Calculated properties

21H-silicon carbide, 600 K by r2SCAN → median phonon mean free path for heat conduction 140 nm, median velocity of the phonons responsible for heat conduction 6.7 km/s, median τ_ph (heat carriers) 18 ps
WMg2SrN4 (Pmn2_1, orthorhombic), p-type transport by HSE06 with spin–orbit coupling → S (900 K, doping 1e+18 cm⁻³) 827 μV/K, S (900 K, doping 1e+19 cm⁻³) 629 μV/K, S (900 K, doping 1e+20 cm⁻³) 431 μV/K, S (900 K, doping 1e+21 cm⁻³) 235 μV/K